Computed values

Calculations on perovskite SrHfO3 with 1 La_Sr and 1 Li_Sr substitutions in 8 formula units (lowest arrangement found, stress-free, space group Pm, pseudocubic axes a ≤ b ≤ c) with r²SCAN+rVV10 (remark: this method missed its lab check) yield an a-axis soft-mode frequency of 92 cm⁻¹, an ω_soft (E ∥ b) of 238 cm⁻¹, a soft-mode frequency along the c axis of 190 cm⁻¹, a relative contribution of the soft mode to the lattice dielectric constant along a of 0.15, a proportion of the ionic dielectric response along b arising from the soft phonon of 0.12 and a soft-mode fraction of the ionic dielectric constant along c of 0.12.

With DFT-LDA, we obtain for Zn-doped rock-salt MgO (8 Zn replacing Mg in 16 formula units) (one quasi-random cell, stress-free, space group P1, pseudocubic axes a ≤ b ≤ c) (remark: the same calculation in r2SCAN+rVV10 missed its lab check) an a-axis soft-mode frequency of 372 cm⁻¹, an ω_soft (E ∥ b) of 362 cm⁻¹, a soft-mode frequency along the c axis of 357 cm⁻¹, a relative contribution of the soft mode to the lattice dielectric constant along a of 0.10, a proportion of the ionic dielectric response along b arising from the soft phonon of 0.15 and a soft-mode fraction of the ionic dielectric constant along c of 0.19.

Calculations on perovskite BaTiO3 with 1 Mg_Ti and 1 W_Ti substitutions in 8 formula units (lowest arrangement found, stress-free, space group Cm, pseudocubic axes a ≤ b ≤ c) with DFT-LDA (remark: the same calculation in r2SCAN+rVV10 missed its lab check; the cell is polar, so this may be a frozen ferroelectric's response) yield an a-axis soft-mode frequency of 95 cm⁻¹, an ω_soft (E ∥ b) of 95 cm⁻¹, a soft-mode frequency along the c axis of 142 cm⁻¹, a relative contribution of the soft mode to the lattice dielectric constant along a of 0.20, a proportion of the ionic dielectric response along b arising from the soft phonon of 0.20 and a soft-mode fraction of the ionic dielectric constant along c of 0.16.

Calculations on rock-salt MgO with 1 B for Mg and 1 N for O in 16 formula units (lowest arrangement found, stress-free, space group Cm, pseudocubic axes a ≤ b ≤ c) with DFT (PBEsol) (remark: the same calculation in r2SCAN+rVV10 missed its lab check) yield an a-axis soft-mode frequency of 398 cm⁻¹, an ω_soft (E ∥ b) of 402 cm⁻¹, a soft-mode frequency along the c axis of 402 cm⁻¹, a relative contribution of the soft mode to the lattice dielectric constant along a of 0.21, a proportion of the ionic dielectric response along b arising from the soft phonon of 0.09 and a soft-mode fraction of the ionic dielectric constant along c of 0.09.